compound & symmetry & case & theory & volume [Å³/atom] \\
\hline
AgSbAs & P2₁3 & at 1 GPa & PET-OMat-S (machine-learned potential) & 23 \\
Sc₄CSeS₂ & P1̄ & biaxial ε∥ = +1.2%, (001) plane & PET-OMat-S (machine-learned potential) & 18 \\